compound & symmetry & case & functional & remark & result \\
\hline
HfZrO4 & Pc & C on O's site next to Mg on Hf's site, polar orthorhombic phase, Hf and Zr in alternate (001) planes, charge -1, spin 1/2, on the O site with 2 Hf and 1 Zr at a mean 2.11 Å, about C1 symmetry, nucleus: O with 2 Hf at 2.06 to 2.38 Å and 2 Zr at 2.14 to 2.18 Å, 2.51 Å from the atom with the most spin & DFT-HSE06 & - & principal component of A(¹⁷O) with the smallest absolute value -22.5 MHz; intermediate-magnitude principal value of the ¹⁷O hyperfine tensor -22.8 MHz; largest-magnitude principal value of the ¹⁷O hyperfine tensor -39.6 MHz; A_iso^core(¹⁷O) 3.97 MHz \\
non-crystalline In–Ga–Zn oxide with [In]:[Ga]:[Zn] = 5:1:3 & - & In atom (bonded to 5 O; to 6 O without the defect; 2.29 Å from the defect) at an O vacancy holding one H (charge +1; as H on metal; the missing O was bonded to 1 In, 1 Ga and 1 Zn; nearest metals Ga at 1.7 Å, Zn at 1.8 Å, In at 2.3 Å, Zn at 3.4 Å and In at 3.5 Å) & DFT-r2SCAN & not checked against measurements; a learned potential made the glass; without the cell's charged background, about 0.2 eV higher per unit of positive charge; with the core hole its sign may differ & initial-state In 1s core-level binding energy shift relative to the In average in the defect-free film 0.14 eV; initial-state ΔBE(In 1s) vs. the same atom without the defect 0.59 eV \\
α-cristobalite SiO2(101) slab bearing 4.9 single silanols (≡Si-OH) per square nanometer of surface & - & band of the Hf-O stretch of OH bonded to Hf (mixed with the bend of OH bonded to Hf; the 2nd highest in wavenumber of 3 such; one mode per cell) at the reacting site before the step Hf-O-H* + InMe3 → Hf-O-InMe2* + CH4 (earlier: HfCl4 binds at O-H and loses Cl as HCl, then H2O replaces the grafted group's Cl with OH, releasing HCl (three times)), supercell cross-section 1.6 nm² & r²SCAN+rVV10 & - & average bond length for the stretching mode 1.987 Å; axial component of the bond's Cartesian interatomic force constant 17.2 eV/Å² \\
gaseous Fe(C13H9)(C5H5) (C13H9 has SMILES c1ccc2c(c1)cc1cccc[c-]12) & - & from the crystal with space group Cmc21, 2 formula units per primitive cell & rev-vdW-DF2 & - & dipole moment μ 0.34 D; smallest harmonic vibrational wavenumber ν̃_min 11 1/cm; average Fe-C bond distance 2.048 Å \\
BeO & P63mc, hexagonal & wurtzite-type, stretched along [0001] with transverse and shear stresses relaxed to zero & DFT-r2SCAN & - & true tensile stress σ at ε = 1% 4.57 GPa; true tensile stress σ at ε = 2.5% 11.1 GPa; true tensile stress σ at ε = 5% 20.8 GPa; true tensile stress σ at ε = 7.5% 28.1 GPa; true tensile stress σ at ε = 8.8% 30.2 GPa; true tensile stress σ at ε = 10% 31.2 GPa \\
BAs & F-43m & in biaxial tension in (100), equal strains in the plane, free along its normal & DFT-r2SCAN & - & interatomic distance of the most elongated B-As neighbor pair at 22% applied biaxial strain 2.306 Å; interatomic distance of the most elongated B-As neighbor pair at 24% applied biaxial strain 2.323 Å; interatomic distance of the most elongated B-As neighbor pair at 26% applied biaxial strain 2.341 Å; interatomic distance of the most elongated B-As neighbor pair at 28% applied biaxial strain 2.352 Å \\
amorphous Si3N4 with 4.3 NH2 and 4.3 NH per nm² & - & etch step (*N)3SiF + HF(g) → (*N)2SiF2 + *NH (HF breaking the Si-N back bond, with a neighbouring group of the surface as the proton's relay), at the Si that starts bonded to F at 1.60, N at 1.73, N at 1.76 and N at 1.78 Å, whose 1.78 Å bond breaks, 1.16 nm² cell & r²SCAN+rVV10 & this method missed its lab check on barriers; a higher saddle may lie on the way; its edge-sharing tetrahedra may be unusually reactive; one patch of a glass that a learned potential made; one site of one small amorphous model; the surface is metastable, as it has a lower form & energy barrier from the adsorbed reactants to the transition state 1.48 eV; barrier height relative to the separated reactants 0.62 eV; backward barrier 2.70 eV \\
H interstitial near the Si(001) interface with Si2N2O & - & 0.8 Å from interface 1 in a-Si2N2O, bonded to 1 Si for q = +1 and to 1 Si for q = -1 & DFT-HSE06 & one site in one model; includes a wider rearrangement of the stack; this method missed its lab check; includes rebonding & configuration coordinate displacement ΔQ for the 0/-1 transition 8.8 amu^½ Å \\
diamond cubic Si & Fd-3m & Sn on Si's site next to Te on Si's site, charge +1, spin 1/2, about C3v symmetry, nucleus: Te with 3 Si at 2.62 to 2.63 Å and 1 Sn at 2.83 Å, part of the defect, 2.62 Å from the atom with the most spin & r²SCAN on HSE06 geometries & probably depends on the cell's size; the isotropic part lacks core polarization; in a test radical the isotropic part was over 25% off the all-electron value & ¹²⁵Te isotropic hyperfine parameter a -2979 MHz; anisotropic ¹²⁵Te hyperfine constant b (A∥ = a + 2b) -21.1 MHz \\
uncovered (111) face of rhodium & - & C atom (in C4H10NSi; bonded to 2 H, N and C; one of 2 alike) of reacted SiH3(NEt2) (split into C4H10NSi (on Rh) and 3 × H (on Rh)), adsorbed at an areal density of 1.01/nm² & PBEsol ΔSCF on r²SCAN+rVV10 geometries & not checked against measurements; other products may be lower; the hole is probably overscreened in this small cell & core-level C 1s binding-energy shift (relative to C bonded to 2 H, N and C in gaseous SiH3(NEt2), after adding the adsorbate-free surface's work function) -0.54 eV \\
monolayer MoS2 with 8.6 Cl per nm² adsorbed & - & reaction 1/2 Cl2(g) → Cl(surface), 1.40 nm^2 surface supercell & RPBE//r²SCAN+rVV10 & not checked against measurements; a rebuilt layer, which a real surface needn't reach & coverage-averaged reaction energy, 0 → this coverage 0.33 eV; mean reaction energy between 2.9 nm⁻² and this coverage 0.12 eV \\
SiMe3Cl adsorbed on fluorinated α-Al2O3(0001), with 5.1 terminal F and 5.1 bridging F per nm² & - & undissociated, 0.73 molecules/nm² & ωB97M-V//r²SCAN+rVV10 & not checked against measurements & ΔE_ads (negative means binding) -0.87 eV \\
rutile (TiO2) & - & point defect Ni_Ti, charge -1, spin 1/2, about C2h symmetry, nucleus: Ni with 6 O at 1.91 to 2.05 Å, part of the defect and with the most spin & DFT-HSE06 & not checked against measurements & ⁶¹Ni quadrupole coupling constant -38.1 MHz; asymmetry parameter of the electric-field-gradient (EFG) tensor 0.18 \\
amorphous Ga2O3 & - & Ga atom (bonded to 5 O at 1.83 to 2.03 Å), undefected host, quenched structure no. 5 & DFT-r2SCAN & such values missed their lab check; a learned potential made the glass & nuclear quadrupole coupling constant C_Q of ⁷¹Ga 14.4 MHz; EFG tensor asymmetry 0.83 \\
non-crystalline In–Ga–Zn oxide with [In]:[Ga]:[Zn] = 1:3:6 & - & O atom (neighbours Ga at 1.89 Å (which has 5 O), Zn at 1.95 Å (4 O), Zn at 2.12 Å (4 O), Ga at 2.17 Å (4 O); 2.84 Å from the defect) at an O vacancy with one H 2.4 Å away (charge 0; as H on metal; the missing O was bonded to 1 Ga and 2 Zn; the metals nearest to the vacant site are Zn at 1.6 Å, Ga at 1.8 Å, Ga at 2.7 Å, Zn at 2.9 Å and Zn at 3.4 Å) & HSE06 on r²SCAN geometries & not checked against measurements; a learned potential made the glass; this form is never the stable one in HSE06 & isotropic component of the ¹⁷O hyperfine tensor -62.7 MHz; smallest-magnitude ¹⁷O A-tensor principal component -49.5 MHz; intermediate-magnitude principal value of the ¹⁷O hyperfine tensor -50.0 MHz; ¹⁷O hyperfine principal value (largest in magnitude) -88.7 MHz \\
homogeneous gas reaction in which Mo(CO)5 oxidatively adds H2S to afford MoH(SH)(CO)5 & - & - & transition-state theory with Eckart tunneling on PBE0-D3(BJ)//ωB97X-D3(BJ) & the same calculation in ωB97M-V missed its lab check on rates; overstated, as the saddle lies below the reactants; may be far slower at low pressure & log₁₀ of the second-order rate constant (cm³ molecule⁻¹ s⁻¹) in the infinite-pressure limit at 100 °C -13.4; log₁₀ of the second-order rate constant (cm³ molecule⁻¹ s⁻¹) in the infinite-pressure limit at 200 °C -13.3; log₁₀ of the second-order rate constant (cm³ molecule⁻¹ s⁻¹) in the infinite-pressure limit at 300 °C -13.2; log₁₀ of the second-order rate constant (cm³ molecule⁻¹ s⁻¹) in the infinite-pressure limit at 400 °C -13.0 \\
bare monoclinic HfO2(001) & - & surface O atom (bonded to Hf, and to O of the adsorbate; 0.3 Å above the adsorbate-free surface's top heavy atom) beside intact adsorbed O3, coverage 0.95 per nm² & r²SCAN on r²SCAN+rVV10 geometries & the surface is metastable, as it has a lower form; at best metastable, as a reacted form is lower; a bond of the surface opens & initial-state Bader charge of O (no core hole) -0.66 e \\
Zr at the Σ13 (431)[-111] symmetric tilt grain boundary in fcc Cu & - & solute concentration at the boundary of 1 atom/0.98 nm² & DFT-r2SCAN & not checked against measurements & ΔE_seg,FS from substitutional bulk Cu, solute in as-cleaved position, negative if bound -0.51 eV \\
H_i in a-In-Ga-Mg-O (In:Ga:Mg = 1:1:1) & - & electron chemical potential at the CBM, ½H2 as the reservoir & HISS & a learned potential made the glass; not checked against measurements & standard deviation of the defect formation energy across sites (q = +1) 0.30 eV; σ(E_form) over sites (q = -1, hydride only at q = -1) 0.30 eV \\
SiH3N(CH3)2 adsorbed on the Cl-precovered Si-terminated C54-TiSi2(111) surface (10.3 Cl/nm²) & - & cell cross-section 1.36 nm^2 & rev-vdW-DF2 & the surface itself rearranges; the layer rearranges into a lower form than its reference; it may split as it lands; the layer has a lower arrangement that the search missed; may include a further rebuilding of the surface & r(C–N) within the adsorbate 1.46 Å; r(N–Si) within the adsorbate 1.71 Å; longest intra-adsorbate Si-H bond length 1.58 Å \\
H interstitial near the Si(111) interface with Si3N4 & - & 4.1 Å deep on the Si side of interface 2, 2 Si bonds for q = +1, 1 Si bonds for q = -1, E_F = E_VBM(Si), μ from H2 molecules & DFT-HSE06 & one site in one model; its depth differs with its charge; not checked against measurements & formation energy (q = -1) 2.45 eV \\
surface reaction MoCl5(ads) + SiI3(ads) → MoCl4(ads) + SiClI3(ads) on Si-terminated Mo5Si3(110) & - & - & RPBE//rev-vdW-DF2 & the saddle has no imaginary mode on a rigid slab; further bonds break past the saddle & E_act vs. separately adsorbed reactants 0.72 eV \\
an SnS-type monolayer of PbSnSeTe (Sn and Te above, Pb and Se below) & - & uniform polarization reversal at fixed lattice, at the transition state & r²SCAN+rVV10 & not checked against measurements & Pb-Te bond length (5-coordinated Pb) 2.96 Å; distance from 5-fold coordinated lead to the nearest selenium atom 3.04 Å; max. Pb-Se distance (Pb CN = 5) 3.27 Å; Sn-Se bond length (5-coordinated Sn) 2.70 Å; distance from 5-fold coordinated tin to the nearest tellurium atom 3.10 Å; max. Sn-Te distance (Sn CN = 5) 3.22 Å \\
gaseous SnOBr2 & - & name: dibromooxotin & binary-encounter-Bethe (BEB) theory on G0W0 levels//ωB97X-D3(BJ) & not checked against measurements & peak position of the electron-impact ionization cross section 66 eV \\